## 4H-CSi (space group P63mc), Be–P defect pair (Be(Si)–P(Si)), 4H stacking, defect charge -1, Si site with 4×C at 1.88 to 1.89 Å plus Si site with 4×C at 1.89 to 1.90 Å
DFT-r2SCAN results
remark: such values missed their lab check
initial-state ΔBE(C 1s) vs. defect-free crystal (single atom at r = 1.1 Å from defect center): -0.48 eV
initial-state ΔBE(C 1s) vs. defect-free crystal (single atom at r = 2.1 Å from defect center): -1.37 eV
C 1s binding-energy shift from the defect-free crystal in the initial-state approximation (average of 2 atoms 2.4 Å from the defect center): 0.41 eV
initial-state Si 2p core-level binding energy shift relative to the pristine crystal, averaged over 2 atoms at 2.6 Å from the defect center (lower value of 2 inequivalent site types at that distance): -0.51 eV
initial-state ΔEB(Si 2p) w.r.t. perfect crystal (avg. of 2 atoms at r = 2.6 Å from defect center, higher-valued of 2 site types at this r): -0.39 eV
C 1s binding-energy shift from the defect-free crystal in the initial-state approximation (average of 2 atoms 3.0 Å from the defect center): -1.38 eV